the reaction MoOCl4* → MoOCl3* + Cl* on Mo(110) precovered with 5.3 O per nm², 1.12 nm² cell | harmonic transition-state theory on RPBE//rev-vdW-DF2 (remark: the layer rearranges into a higher form than its reference, and a lower one may exist) | common logarithm of the reaction probability per surface collision from the gas phase at 300 °C, layer blocking not included 0.0
reaction Ir(EtCp)(cod)* → Ir(cod)* + (EtCp)* on Ir(111) precovered with 5.0 O per nm², 1.61 nm² cell, cod: 1,5-cyclooctadiene | harmonic transition-state theory on RPBE//rev-vdW-DF2 (remark: any barrier to entering the layer is left out; the saddle is mainly another motion than the bond's breaking; may be too fast, as any rise to the separated fragments isn't counted) | common logarithm of the reaction probability per surface collision from the gas phase at 300 °C, layer blocking not included -20.7
bond-breaking step RuO$_{4}$* → RuO$_{3}$* + oxygen adatom on ruthenium (0001) with a preadsorbed NH density of 7.9 nm⁻², slab cell with a surface area of 1.02 nm² | harmonic transition-state theory on r²SCAN+rVV10//rev-vdW-DF2 (remark: the same calculation in rev-vdW-DF2 missed its lab check on clean surfaces' barriers; the layer rearranges into a higher form than its reference, and a lower one may exist; may be too fast, as any rise to the separated fragments isn't counted) | common logarithm of the reaction probability per surface collision from the gas phase at 300 °C, layer blocking not included 0.0
the reaction CO2* → CO* + O* on Si-terminated CoSi2(111) precovered with 3.6 CO per nm², 1.12 nm² cell | harmonic transition-state theory on r²SCAN+rVV10//rev-vdW-DF2 (remark: the same calculation in rev-vdW-DF2 missed its lab check on clean surfaces' barriers; any barrier to entering the layer is left out) | common logarithm of the reaction probability per surface collision from the gas phase at 300 °C, layer blocking not included -1.4
reaction Rh(acac)(cod)* → Rh(cyclo[CH2CH2CHCHCH2CHCHCH])(acac)* + H* on Rh(111) precovered with 3.8 NH per nm², 1.57 nm² cell, acac: acetylacetonate, cod: 1,5-cyclooctadiene | harmonic transition-state theory on rev-vdW-DF2 (remark: this method missed its lab check on clean surfaces' barriers; any barrier to entering the layer is left out; may be too fast, as any rise to the separated fragments isn't counted) | common logarithm of the reaction probability per surface collision from the gas phase at 300 °C, layer blocking not included 0.0
reaction HF* → F* + H* on Si-terminated tetragonal MoSi2(112) precovered with 14.5 F per nm², slab cell with a surface area of 1.24 nm² | harmonic transition-state theory on optB88-vdW//rev-vdW-DF2 (remark: the same calculation in rev-vdW-DF2 missed its lab check on clean surfaces' barriers; the layer has a lower arrangement that the search missed; the surface itself rearranges; the layer rearranges into a higher form than its reference, and a lower one may exist; may include a further rebuilding of the surface) | common logarithm of the reaction probability per surface collision from the gas phase at 300 °C, layer blocking not included -7.9
reaction Cu(dmap)2* → Cu(dmap)* + dmap* on Al-terminated θ-CuAl2(001) precovered with 1.6 dmap per nm², 1.83 nm² cell, dmap: 1-dimethylamino-2-propoxide | harmonic transition-state theory on r²SCAN+rVV10//rev-vdW-DF2 (remark: the same calculation in rev-vdW-DF2 missed its lab check on clean surfaces' barriers; the surface itself rearranges; the layer rearranges into a higher form than its reference, and a lower one may exist; the barrier may be far too high, as the top wasn't joined to the reactant; no saddle, as the path falls straight to the products; may be too fast, as any rise to the separated fragments isn't counted) | common logarithm of the reaction probability per surface collision from the gas phase at 300 °C, layer blocking not included 0.0
reaction Si3H8* → SiH3SiH2* + SiH3* on Si-terminated C54-TiSi2(111) precovered with 10.3 Cl per nm², slab cell with a surface area of 1.36 nm² | harmonic transition-state theory on RPBE//rev-vdW-DF2 (remark: the layer has a lower arrangement that the search missed; the saddle has no imaginary mode on a rigid slab; the surface itself rearranges; counts from the reactant's rearranged layer; the top may be too high, as its layer is in a higher form than the reactant's; may include a further rebuilding of the surface) | common logarithm of the reaction probability per surface collision from the gas phase at 300 °C, layer blocking not included -38.1